crystal, system, theory, remark, vacuum level shift on adsorption [eV], magnitude of the adsorbate's Hirshfeld spin moment [μB]
NH2 adsorption on Si(100)-2×1 with a single F on each atom of every dimer, "coverage 0.85 per nm², intact", r2SCAN+rVV10, "at best metastable, as a reacted form is lower in r2SCAN+rVV10; a bond of the surface opens", -0.61, 0.14